DFT results

We ran DFT (PBEsol) on HfWSi2O8 (Imm2) (+2% biaxial strain in the (001) plane) and found that its mean atomic volume is 10.1 Å³/atom.